## Al3 Co1 Pd2 in No. 123
PBEsol+DMFT results
largest lasting moment of a d shell in the paramagnet: 0.325 μB
largest instantaneous moment of a d shell: 1.352 μB

## Sr2Rh4CuSb3 in C222, Pt substituting for Rh (site 1 of 3), 1 in 12
PBEsol+DMFT results
largest lasting moment of a d shell in the paramagnet: 0.125 μB
largest instantaneous moment of a d shell: 1.155 μB

## TiMoPt2Al4 in Pmm2
PBEsol+DMFT results
largest lasting moment of a d shell in the paramagnet: 0.370 μB
largest instantaneous moment of a d shell: 1.808 μB
mass enhancement of the quasiparticles: 1.178

## ilmenite-type ZnTiO3
PBEsol+DMFT results
largest lasting moment of a d shell in the paramagnet: 0.000 μB
largest instantaneous moment of a d shell: 1.171 μB

## Hf2 Mo1 Pd1 (110) in No. 225, 6.9 Å film
PBEsol+DMFT results
largest lasting moment of a d shell in the paramagnet: 0.325 μB
largest instantaneous moment of a d shell: 1.812 μB
mass enhancement of the quasiparticles: 1.119

## As1 Ni5 in No. 12
PBEsol+DMFT results
largest lasting moment of a d shell in the paramagnet: 0.209 μB
largest instantaneous moment of a d shell: 1.023 μB
mass enhancement of the quasiparticles: 1.730

## Mo2 S8 Ta1 V1 in No. 44
PBEsol+DMFT results
largest lasting moment of a d shell in the paramagnet: 0.744 μB
largest instantaneous moment of a d shell: 1.898 μB

## Co4 Fe4 Ni1 Pt1 in No. 99
PBEsol+DMFT results
largest lasting moment of a d shell in the paramagnet: 2.505 μB
largest instantaneous moment of a d shell: 2.735 μB

## Hf1 Ni1 Pt1 Zn1 in No. 216
PBEsol+DMFT results
largest lasting moment of a d shell in the paramagnet: 0.102 μB
largest instantaneous moment of a d shell: 0.997 μB

## Co1 Fe1 Mn2 (100) in No. 119, 3.5 Å film
PBEsol+DMFT results
largest lasting moment of a d shell in the paramagnet: 3.873 μB
largest instantaneous moment of a d shell: 3.963 μB

## H4MnPO5F in P-1, neutral H vacancy (site 3 of 4), 24-atom cell
PBEsol+DMFT results
largest lasting moment of a d shell in the paramagnet: 4.865 μB
largest instantaneous moment of a d shell: 4.878 μB

## Fe1 Ge1 Ru1 Ti1 in No. 216, neutral Ge-site vacancy, 32-atom cell
PBEsol+DMFT results
largest lasting moment of a d shell in the paramagnet: 0.686 μB
largest instantaneous moment of a d shell: 1.838 μB